B3LYP-D4/C-PCM with 12 explicit outer waters run on aqueous [Rh(NH3)(H2O)5]³⁺, octahedral, singlet finished: mean bond length from Rh to ammonia = 2.033 Å, mean bond length from Rh to water = 2.059 Å, number of hydrogen bonds donated to the outer waters = 10, number of hydrogen bonds accepted from the outer waters = 1